Task: estimate the r2SCAN meta-GGA result for an O atom (bonded to 1 In, 1 Ga and 1 Zn at 1.79 to 2.06 Å) in amorphous InGaZnO4 of low density (5.24 g/cm³) (defect-free, quenched sample 5) (remark: such values missed their lab check; a learned potential made the glass; the sign means little, as η is near 1).
Answer: quadrupole coupling C_Q of ¹⁷O -3.99 MHz and field-gradient asymmetry η 0.90